First-principles data

With r2SCAN + spin-orbit coupling, we obtain for mobile electrons in BaCa6O17P4 [R-3m, No. 166] a highest power factor over relaxation time (300 K) of 3.1 ×10¹⁰ W/(m K² s), a highest power factor over relaxation time (600 K) of 8.0 ×10¹⁰ W/(m K² s) and a highest power factor over relaxation time (900 K) of 13 ×10¹⁰ W/(m K² s). Calculations on holes in AgBa4Sb3O12 [Im-3m, No. 229] with r2SCAN + spin-orbit coupling (remark: The undoped crystal's own electrons and holes change the coefficient by 10 μV/K or more up to 10¹⁹ per cm³ at 600 K and up to 10²⁰ at 900 K, and the second set's often at heavier doping and lower temperature too. Those values, of which some even have their sign reversed, hang on the gap, and on giving electrons and holes the same relaxation time. r2SCAN usually makes a gap too narrow. HSE06 gives these bands a gap of 1.23 eV) yield a highest power factor over relaxation time (300 K) of 13 ×10¹⁰ W/(m K² s), a highest power factor over relaxation time (600 K) of 31 ×10¹⁰ W/(m K² s) and a highest power factor over relaxation time (900 K) of 37 ×10¹⁰ W/(m K² s). Calculations on holes in bütschliite K2CaC2O6 with r2SCAN + spin-orbit coupling yield a highest power factor over relaxation time (300 K) of 9.1 ×10¹⁰ W/(m K² s), a highest power factor over relaxation time (600 K) of 23 ×10¹⁰ W/(m K² s) and a highest power factor over relaxation time (900 K) of 30 ×10¹⁰ W/(m K² s). With HSE06 + spin-orbit coupling, we obtain for electrons in AgTeSe3 [C2/m] a highest power factor over relaxation time (300 K) of 5.4 ×10¹⁰ W/(m K² s), a highest power factor over relaxation time (600 K) of 16 ×10¹⁰ W/(m K² s) and a highest power factor over relaxation time (900 K) of 24 ×10¹⁰ W/(m K² s).